Simulation summary

Crystal & Symmetry & System & Theory & Remark & Result \\
\hline
WGeSi & Cmcm & Sn substituting for Si, 1 in 12 & DFT-r2SCAN & doubtful: it includes the strain energy of another functional's geometry & substitution energy E_sub 1.81 eV \\
Mg2PtO4 & Imma & neutral oxygen vacancy defect (next to 2 Mg and 2 Pt), 28-atom cell & DFT (LDA) & - & computed largest gap near EF 0.585 eV; computed E_LUMO − E_HOMO 0.585 eV \\
Si3Ge5 & P-43m & - & DFT-r2SCAN & - & bulk elastic modulus 82 GPa \\
MgZnSe2 & P3m1 & - & HSE06@PBE & - & computed Eg (direct) 2.475 eV \\
TaNbC2 & P-6m2 & tungsten dopant on a tantalum site, 1 in 8 & PW91 & - & density of states within about 0.4 eV of the Fermi energy 0.398 states/eV per atom \\
β-Ga2Se3 & Cc & (010) surface, 11.7 Å film & PBE+D3(BJ) & - & EA 3.97 eV \\
B20 CoSi & - & neutral cobalt vacancy defect, 32-atom cell, Co-rich & MACE-MPA-0 (machine-learned potential) & - & defect formation enthalpy ΔHf 1.51 eV \\
InGaSe2 & P-6m2 & neutral indium-on-gallium antisite defect, 32-atom cell & PBE+D3(BJ) & - & average outward displacement of the defect's nearest neighbors 0.133 Å; max. displacement of host atoms 0.155 Å \\
Mn3VIn2B4 & Cm & - & DFT-PBE & doubtful & enthalpy of mixing ΔH_mix from the Cmmm end members Mn2InB2 and V2InB2 5.499 meV/atom \\
Pt3PdSi4 & Pm & gold dopant on a palladium site, 1 in 4 & DFT-PBE & - & density of states within about 0.4 eV of the Fermi energy 0.281 states/eV per atom \\
CoNiCu & I4mm & (110) facet, 5.2 Å film & DFT-PBEsol & - & density of states within about 0.2 eV of the Fermi energy 1.185 states/eV per atom; degree of spin polarisation around EF -75.23 %; highest spin magnetic moment among all atomic sites 1.866 Bohr magnetons \\
Ba4SiGe3O12 & P1 & - & DFT-PBEsol & - & crystal density 4.950 g/cm^3; mean nearest-neighbour distance 1.892 Å; a 4.576 Å; lattice constant b 5.671 Å; lattice parameter c 12.76 Å; average distance from Ge to its 4 nearest neighbors 1.771 Å \\
Y2Cl3 & C2/m & (010) surface, 5.8 Å film & DFT-PBE & - & EA 2.93 eV \\
MgCdZn2O4 & Amm2 & (110) surface, 7.7 Å film & HSEsol & - & ionization potential (IP) 6.23 eV \\
cuprite-type Ag2O & - & neutral silver vacancy defect, 24-atom cell & DFT-PBEsol & - & average outward displacement of the defect's nearest neighbors -0.292 Å; max. displacement of host atoms 0.292 Å \\
C11b WSi2 & - & (100) facet, 8.1 Å film & WC & doubtful: it includes the strain energy of another functional's geometry & surface formation energy 2.89 J/m2 \\
MgTaN2 & P4/mmm & - & PET-OMAD-S (machine-learned potential) & - & volume per atom 10.1 Å3/atom \\
Ga2LuInO6 & R3 & - & DFT-PBE & doubtful: it includes the strain energy of another functional's geometry & enthalpy of mixing ΔH_mix from the R3 end members GaLuO3 and GaInO3 8.187 meV/atom \\
Ga3In2Sb5 & R3m & neutral gallium-on-antimony antisite defect (site 1 of 5), 30-atom cell & DFT-PBEsol & - & density of states within about 0.4 eV of the Fermi energy 0.183 states/eV per atom \\
In5As2Sb3 & Cm & neutral antimony vacancy defect (site 1 of 3), 30-atom cell & PBE+D3 & doubtful & net spin magnetization integrated over the cell 0.010 Bohr magnetons; highest spin magnetic moment among all atomic sites 0.001 Bohr magnetons \\
α-PbO2-type GeO2 & - & neutral oxygen vacancy defect, 24-atom cell, O-rich & SevenNet-0 (machine-learned potential) & - & defect formation enthalpy ΔHf 4.43 eV \\
FeSi-type RuSi & P2_13 & (001) facet, 9.5 Å film & DFT-PBE & - & mean nearest-neighbour distance 2.417 Å; height difference between the highest and lowest nuclei in the film 7.834 Å; minimum distance between any two atoms 2.392 Å \\
GeBi2Sb2Te7 & P-3m1 & neutral Te-on-Sb antisite, 36-atom cell & rev-vdW-DF2 & - & average outward displacement of the defect's nearest neighbors 0.018 Å; max. displacement of host atoms 0.051 Å \\
LaAlO3 & Imma & Zn substituting for Al, 1 in 8 & DFT-PBEsol & - & net spin magnetization integrated over the cell 1 Bohr magnetons; highest spin magnetic moment among all atomic sites 0.117 Bohr magnetons \\